Relaxed structures from a DFT study of a Si vacancy near the interface of Si4O5N2 on Si(001)

They can include metastable forms and reference structures, such as a clean host or a free molecule. Learned potentials proposed many of the starting structures, and made any amorphous part.

A periodic cell (H12N44O108Si307, charge -2), relaxed in HSE06:
471
Lattice="11.5491 11.5491 0 -11.5491 11.5491 0 -0.5436 -0.5228 28.8671" pbc="T T T"
O -0.644 7.279 0.162
O -0.644 18.83 0.15
O -11.168 11.349 0.34
O 0.381 11.353 0.34
O -8.261 11.31 0.356
O 3.29 11.32 0.354
Si -1.26 11.421 0.536
Si 10.288 11.413 0.535
Si -2.253 3.825 0.58
O 5.151 6.033 0.628
Si -6.619 11.244 0.649
Si 4.931 11.246 0.648
Si -2.253 15.377 0.581
O 5.138 17.579 0.63
Si 2.192 3.562 0.673
Si -6.985 7.539 0.69
Si 4.566 7.539 0.69
Si 2.186 15.116 0.672
Si -6.378 14.837 0.843
Si 5.169 14.84 0.844
Si -2.082 7.445 1.007
Si -2.082 18.991 0.998
Si 2.267 7.584 1.054
Si 2.265 19.132 1.056
Si -9.716 11.347 1.155
Si 1.835 11.353 1.154
Si -1.995 13.337 1.848
Si 9.555 13.332 1.844
O -5.999 8.077 1.867
O 5.53 8.08 1.883
Si -2.004 9.574 1.987
Si 9.544 9.566 1.985
Si 1.792 5.52 2.056
Si -6.089 16.784 2.067
Si 5.452 16.785 2.072
Si 1.785 17.07 2.061
Si -2.176 5.511 2.233
Si -6.084 13.007 2.157
Si 5.466 13.011 2.156
Si -2.175 17.063 2.234
Si -6.029 9.663 2.323
Si 5.516 9.67 2.327
Si -9.714 13.377 2.257
Si 1.83 13.383 2.256
Si 1.808 9.424 2.411
Si 1.802 20.968 2.414
Si -3.982 13.269 3.29
Si 7.57 13.264 3.288
Si -0.199 1.851 3.439
Si -4.163 5.597 3.435
Si -0.157 5.554 3.446
Si -3.942 9.65 3.418
Si 7.606 9.643 3.416
Si -0.202 13.413 3.444
Si -4.16 17.145 3.439
Si 3.642 5.557 3.537
Si -0.219 9.456 3.543
Si -0.161 17.104 3.456
Si 3.633 17.106 3.546
Si -0.226 20.991 3.547
Si -7.868 13.259 3.67
Si 3.682 13.278 3.662
Si -7.877 9.556 3.775
Si 3.67 9.576 3.784
Si -4.063 7.603 4.727
Si 7.491 7.6 4.733
Si -0.204 7.494 4.832
Si 11.351 11.437 4.812
Si -3.978 11.482 4.848
Si -0.197 11.452 4.813
Si 7.572 11.476 4.845
Si -4.059 15.195 4.766
Si 7.484 15.194 4.758
Si -0.182 3.699 4.88
Si 3.691 7.512 4.903
Si -7.856 15.229 4.944
Si -0.189 15.254 4.896
Si -0.212 19.037 4.85
Si 3.672 19.056 4.919
Si 3.673 15.235 4.959
Si -7.935 11.429 5.097
Si 3.612 11.464 5.096
Si -2.146 3.695 6.182
Si -5.922 7.55 6.209
Si -2.152 7.529 6.154
Si 1.724 7.534 6.206
Si 5.633 7.547 6.213
Si -5.907 11.421 6.249
Si 5.642 11.427 6.244
Si 9.469 11.43 6.222
Si -2.08 11.453 6.222
Si -5.913 15.22 6.246
Si 5.63 15.222 6.24
Si -2.15 15.252 6.205
Si -2.158 19.068 6.177
Si 1.707 19.069 6.24
Si 1.735 3.676 6.255
Si -9.915 11.397 6.307
Si 1.635 11.466 6.31
Si 1.718 15.241 6.289
Si -2.113 9.478 7.524
Si 9.437 9.466 7.549
Si 1.713 1.769 7.626
Si -2.141 5.626 7.557
Si 1.736 5.625 7.594
Si -5.949 9.474 7.578
Si 1.7 9.48 7.551
Si 5.611 9.48 7.571
Si -5.924 13.312 7.619
Si -2.102 13.346 7.613
Si 5.609 13.318 7.616
Si 9.445 13.337 7.588
Si -5.896 17.171 7.59
Si -2.154 17.174 7.597
Si 1.7 17.176 7.649
Si 5.629 17.174 7.58
Si 1.652 20.985 7.621
Si 1.665 13.363 7.696
Si -0.205 5.632 8.938
Si 3.688 5.629 8.928
Si -7.92 9.478 8.9
Si -4.017 9.489 8.924
Si -0.198 9.496 8.915
Si 3.642 9.494 8.882
Si 7.529 9.484 8.93
Si -7.879 13.291 8.928
Si 3.661 13.31 8.945
Si 3.678 17.179 8.947
Si -0.191 1.768 8.972
Si -4.027 5.63 8.965
Si -4.016 13.321 8.973
Si 7.527 13.309 8.958
Si -4.03 17.169 9.016
Si -0.244 17.176 9.018
Si -0.257 20.95 9.025
Si -0.249 13.409 9.08
Si -0.182 -0.174 10.325
Si -4.037 3.682 10.289
Si -0.183 3.692 10.302
Si -7.934 7.585 10.292
Si -4.031 7.583 10.293
Si -0.185 7.593 10.28
Si 3.647 7.595 10.263
Si 7.527 7.6 10.323
Si -7.891 11.373 10.297
Si -4.021 11.39 10.328
Si -0.181 11.4 10.324
Si 3.659 11.381 10.294
Si 7.525 11.39 10.328
Si -7.876 15.215 10.259
Si -3.987 15.213 10.348
Si 3.65 15.227 10.291
Si -0.322 15.33 10.494
Si -0.331 19.045 10.473
Si -2.114 3.648 11.624
Si 1.771 3.656 11.63
Si -2.092 7.617 11.636
Si 5.568 7.646 11.607
Si -5.982 7.657 11.617
Si -5.958 15.231 11.603
Si 5.587 15.235 11.636
Si 1.742 7.565 11.653
Si -9.79 11.363 11.693
Si -5.977 11.388 11.667
Si -2.089 11.415 11.691
Si 1.762 11.388 11.69
Si 5.569 11.386 11.667
Si 9.458 11.396 11.687
Si 1.738 15.242 11.674
Si 1.702 19.065 11.705
Si -2.287 18.992 11.92
Si -2.257 15.445 11.96
Si -2.008 5.619 12.84
Si -5.771 17.224 12.825
Si 1.85 5.591 12.947
Si -5.969 5.694 12.85
Si -9.794 13.299 13.047
Si -5.957 13.315 13.005
Si -2.102 13.339 13.046
Si 5.57 13.307 13.019
Si -2.098 1.762 13.057
Si -9.761 9.447 13.088
Si -5.931 9.522 13.112
Si -2.093 9.51 13.078
Si 1.81 9.47 13.075
Si 5.641 9.516 13.104
Si 9.436 9.504 13.071
Si 1.746 13.313 13.059
Si 1.736 17.126 13.055
Si -3.423 17.247 13.405
Si -3.98 5.772 14.027
Si -0.378 16.92 14.063
Si -0.131 5.444 14.234
Si 3.849 5.676 14.242
Si 3.736 17.223 14.299
Si -0.168 1.705 14.431
Si -0.139 9.424 14.399
Si -4.037 13.293 14.376
Si -0.18 13.271 14.434
Si 7.49 13.268 14.38
Si -7.855 13.356 14.401
Si 3.679 13.37 14.43
Si -0.166 20.924 14.403
Si -7.837 9.45 14.518
Si 3.734 9.468 14.501
Si -3.987 9.629 14.512
Si 7.581 9.602 14.519
Si -4.035 15.531 15.024
Si -4.195 3.861 15.275
Si -3.861 18.94 15.274
Si -0.095 18.806 15.438
Si -0.072 7.363 15.524
Si -3.988 7.543 15.572
Si 3.685 3.814 15.678
Si 3.623 15.367 15.738
Si -0.217 3.621 15.817
Si 3.826 7.469 15.809
Si -11.725 11.297 15.786
Si -0.173 11.327 15.797
Si -7.809 11.45 15.789
Si 3.748 11.453 15.801
Si -0.212 15.211 15.772
Si -7.791 7.463 15.861
Si -3.919 11.55 16.042
Si 7.629 11.523 16.054
Si -2.429 15.402 16.647
Si -5.79 16.014 16.584
Si -2.452 3.864 16.733
Si 5.939 6.793 16.737
Si -2.029 18.602 16.685
Si -2.026 7.081 16.755
Si 5.637 15.996 16.779
Si -5.745 6.797 16.927
Si 1.776 6.876 16.888
Si 1.696 18.414 16.878
Si 1.781 4.373 17.023
Si -9.795 11.746 16.992
Si 1.762 11.742 17.003
H -9.818 13.246 16.991
H 1.743 13.241 17.012
Si 1.71 15.925 17.043
Si -5.966 11.52 17.279
Si 5.589 11.521 17.302
N -2.237 5.432 17.405
N -2.238 16.956 17.37
Si -1.861 11.52 17.459
Si 9.696 11.522 17.451
O -3.226 14.268 17.635
O -3.227 2.769 17.765
O -5.415 15.517 18.149
O 1.454 7.82 18.207
O -6.172 10.135 18.198
O 5.369 10.13 18.207
O 1.411 19.387 18.192
O 6.479 7.007 18.29
O 6.063 15.506 18.328
N -1.789 19.181 18.341
N -1.765 7.64 18.399
O -2.061 10.238 18.44
O 9.505 10.245 18.432
N -5.903 12.92 18.379
N 5.659 12.905 18.424
O -1.294 1.121 18.525
O 2.021 3.725 18.526
O -5.234 6.981 18.486
O -1.299 12.66 18.536
Si -4.614 14.15 18.487
O 2.026 15.276 18.542
Si 6.918 14.153 18.587
Si -1.84 6.018 18.937
Si -1.832 17.558 18.886
Si -9.688 11.512 19.325
Si 1.863 11.507 19.334
Si -2.146 8.947 19.4
O -0.406 17.018 19.439
Si -2.139 20.482 19.361
O -0.417 5.454 19.464
Si -7.108 9.964 19.533
Si 4.444 9.957 19.549
O -8.112 8.687 19.55
O 3.443 8.679 19.582
N -7.974 11.469 19.59
N 3.574 11.459 19.614
Si 1.83 19.928 19.643
Si 1.838 8.375 19.666
Si -6.995 12.897 19.748
Si -4.368 18.629 19.748
Si 4.553 12.883 19.785
N 1.061 1.503 19.927
Si -4.395 7.078 19.865
N 1.067 13.047 19.931
Si -0.662 1.321 20.021
Si 1.938 3.054 20.001
N -3.732 8.678 20.003
N 7.825 8.68 19.975
N -10.337 10 20.017
N 1.207 9.991 20.027
Si -0.654 12.871 20.022
O -4.114 13.868 20.002
Si 1.94 14.606 20.011
N -3.051 5.943 20.121
O 7.422 13.863 20.09
N -3.04 17.494 20.078
N -8.055 14.085 20.553
N 3.493 14.079 20.577
H 6.117 6.837 20.732
O 1.365 7.114 20.666
O -1.159 9.037 20.74
O 1.373 18.668 20.653
O -1.147 20.571 20.703
Si 0.455 5.717 20.807
O -6.124 9.729 20.795
O 5.437 9.719 20.8
O 7.578 11.25 20.818
O -3.973 11.256 20.792
Si 0.454 17.274 20.789
O -1.381 2.482 20.906
O 1.337 4.31 20.95
H -5.391 6.858 20.918
O -0.902 11.549 20.91
O 10.64 11.54 20.895
O -1.365 14.044 20.896
Si 7.04 9.74 21.043
O 1.331 15.864 20.955
Si -4.522 9.757 21.052
Si -0.076 21.733 21.139
Si -0.073 10.192 21.158
Si 7.06 12.738 21.219
Si -4.477 12.762 21.153
N -6.152 12.744 21.288
N 5.382 12.72 21.335
Si -2.525 5.659 21.723
Si -2.531 17.22 21.683
N -0.789 5.891 22.029
Si -7.639 13.16 22.038
N -0.795 17.453 22.008
H -8.595 12.05 22.061
H 2.924 12.06 22.087
Si 3.892 13.159 22.065
O -2.893 4.163 22.209
Si -2.28 14.236 22.238
O -2.888 15.723 22.181
Si -2.286 2.672 22.258
O -3.554 13.24 22.388
O 7.996 13.217 22.445
O -3.486 18.228 22.526
O -3.457 6.69 22.563
O -4.236 9.269 22.587
O 7.324 9.255 22.578
O -10.993 10.349 22.643
O 0.565 10.351 22.657
Si -4.327 7.821 23.308
Si 7.215 7.809 23.293
O -5.915 7.44 23.374
O 5.623 7.441 23.362
O -1.394 2.445 23.58
O -7.572 13.577 23.619
O 3.962 13.585 23.643
O -1.409 13.993 23.572
H 1.256 4.751 23.727
Si -0.596 6.174 23.719
H 1.28 16.337 23.698
Si -0.603 17.725 23.699
O -0.757 7.755 24.088
Si -10.542 10.88 24.132
Si 1.006 10.884 24.148
O -0.767 19.305 24.074
H -4.479 4.385 24.347
N 0.845 5.463 24.315
O -8.321 8.083 24.347
O -9.046 11.5 24.348
H -4.483 15.931 24.336
N 0.837 17.014 24.303
O 3.223 8.084 24.351
O 2.501 11.499 24.37
O -1.918 17.098 24.435
O -1.912 5.55 24.453
O 0.034 0.531 24.593
O 0.03 12.087 24.596
Si -6.839 7.513 24.699
Si 4.707 7.513 24.694
Si -1.064 1.652 24.943
N -3.732 7.758 24.918
Si -7.963 12.591 24.893
Si 3.582 12.592 24.913
Si -1.075 13.206 24.937
N -3.737 19.298 24.903
N 0.879 9.486 25.13
N 0.881 21.03 25.113
N -4.44 4.956 25.178
N -4.441 16.499 25.169
Si -3.173 6.1 25.312
Si -3.174 17.644 25.301
Si -0.643 20.303 25.349
O -6.937 6.028 25.379
O 4.612 6.027 25.373
Si -0.642 8.757 25.362
O -6.652 11.804 25.429
O 4.899 11.806 25.434
Si -9.358 8.49 25.546
O -1.767 9.904 25.481
O 9.781 9.902 25.474
Si 2.191 8.493 25.554
O -2.342 12.457 25.616
O 9.217 12.457 25.623
N -6.182 8.617 25.842
N 5.368 8.617 25.837
O -0.528 2.752 25.989
Si 1.334 5.541 25.968
Si -4.502 8.834 26.044
Si 7.05 8.831 26.03
N -4.288 10.556 26.049
N 7.263 10.555 26.043
O -0.543 14.305 25.986
Si 1.332 17.089 25.955
O -8.505 13.518 26.106
O 3.043 13.511 26.13
Si -5.811 5.146 26.18
O 1.8 7.066 26.22
Si -5.812 16.693 26.172
O 1.804 18.613 26.212
Si -2.658 11.014 26.276
Si 8.894 11.01 26.274
O 2.468 4.468 26.395
O 2.466 16.016 26.385
O -0.652 7.904 26.73
O -8.603 9.359 26.666
O 2.952 9.356 26.675
Si -5.642 11.462 26.67
Si 5.912 11.461 26.671
O -0.649 19.452 26.717
N -6.455 15.229 26.809
N 5.092 15.231 26.812
N -2.682 6.171 26.936
N -2.681 17.716 26.924
N -0.012 5.24 27.006
Si -8.15 14.839 27.014
Si 3.396 14.844 27.019
N -0.012 16.79 26.995
Si -7.111 9.092 27.196
Si 4.447 9.09 27.197
O -5.1 12.845 27.315
O 6.453 12.846 27.317
Si -0.409 3.6 27.354
O -5.25 6.03 27.432
Si -1.094 6.505 27.427
Si -0.411 15.152 27.35
O -5.249 17.576 27.422
Si -1.094 18.055 27.416
O 7.454 8.377 27.541
O -4.101 8.38 27.555
Si -3.919 6.798 27.949
N -6.472 10.533 27.9
N 5.083 10.533 27.901
O -2.336 11.022 27.869
O 9.213 11.011 27.867
Si -5.49 14.3 27.95
Si -3.917 18.345 27.938
Si 6.057 14.3 27.951
O 0.699 2.84 28.236
O 0.701 14.394 28.227
O -1.692 3.572 28.301
O -7.19 7.89 28.253
O 4.375 7.89 28.257
O -1.687 15.128 28.307
O -4.137 3.42 28.516
O -4.134 14.968 28.512
H 1.206 7.289 28.562
H 1.209 18.832 28.561
N -8.373 14.538 28.729
N 3.173 14.548 28.734
